{"compound": "wurtzite GaN", "space_group": "P63mc", "system": "Li on Ga's site next to S on N's site, charge 0, spin 1/2, about Cs symmetry, nucleus: Li with 3 N at 1.91 to 2.23 Å and 1 S at 2.25 Å, part of the defect, 2.23 Å from the atom with the most spin", "method": "HSE06", "contact hyperfine coupling to the lithium-7 nucleus [MHz]": 1.22, "⁷Li dipolar hyperfine coupling T (A∥ = a_iso + 2T) [MHz]": 3.33, "CQ(⁷Li) [MHz]": 0.42, "asymmetry of the EFG tensor": 0.38, "Voronoi atomic spin population ρ [electrons]": 0.029, "site-projected net spin of p character (PAW sphere) [electrons]": 0.003}